Within r2SCAN meta-GGA, Ca$_{2}$NAt in R$\bar{3}$m is found to have a m$_{e}$* (∥ ab) of 0.32 m_e and an electron effective mass m$_{e}$* along the c direction of 0.21 m_e.

rubidium hydroxide in P2$_{1}$/m was studied in r2SCAN meta-GGA, where its effective mass of electrons at an angle of 11° to the crystallographic c axis equals 0.43 m_e, its effective electron mass in the b direction equals 0.45 m_e and its conduction-band effective mass 11° off the bc-plane normal equals 0.47 m_e.

Mg(VO)$_{2}$(PO$_{4}$)$_{2}$·4H$_{2}$O in I4/m was studied in r²SCAN+U, where its m$_{e}$* (∥ ab) equals 5.2 m_e.

C$_{9}$H$_{7}$ClN$_{2}$ in P$\bar{1}$ was studied in r²SCAN+rVV10, where its electron effective mass at 6° from [1$\bar{1}$$\bar{1}$] equals 1.8 m_e, its electron mass 15° off the a-axis equals 20 m_e and its electron effective mass at 22° from [01$\bar{1}$] equals 36 m_e.

Within r2SCAN meta-GGA, AlTiVO6 in P42nm is found to have a m$_{e}$* (∥ ab) of 6.7 m_e and an electron effective mass m$_{e}$* along the c direction of 1.8 m_e.

Within r²SCAN+rVV10, Rb$_{2}$SiOS$_{2}$ in C2/m is found to have an electron mass 7° off the a-axis of 0.34 m_e, an electron effective mass at 7° from the normal to the ab plane of 0.39 m_e and an effective electron mass in the b direction of 0.49 m_e.

LaKSiS$_{4}$ in P2$_{1}$/m was studied in r²SCAN+rVV10, where its effective electron mass in the b direction equals 1.0 m_e, its electron effective mass at 15° from [10$\bar{1}$] equals 1.4 m_e and its [101]-direction electron mass equals 3.5 m_e.

Within r²SCAN+rVV10, zirconium oxydifluoride in Pca2$_{1}$ is found to have an electron effective mass m$_{e}$* along the c direction of 1.8 m_e, a conduction-band effective mass along a of 8.0 m_e and an effective electron mass in the b direction of 18 m_e.

americium diiodide in P2$_{1}$/c was studied in r²SCAN+rVV10, where its electron effective mass at 20° from [10$\bar{1}$] equals 0.40 m_e, its electron effective mass at 17° from [101] equals 0.87 m_e and its effective electron mass in the b direction equals 3.5 m_e.

Mg5MnSe6 in C2/m was studied in r2SCAN meta-GGA, where its electron effective mass at 13° from [10$\bar{1}$] equals 0.31 m_e and its electron effective mass perpendicular to that direction equals 0.32 m_e.

TlVS$_{2}$O$_{8}$ in P$\bar{3}$ was studied in r²SCAN+U, where its m$_{e}$* (∥ ab) equals 6.5 m_e.

Ag2ZnF6 in P21/c was studied in r2SCAN meta-GGA, where its effective electron mass in the b direction equals 5.8 m_e and its electron effective mass at 18° from [10$\bar{1}$] equals 25 m_e.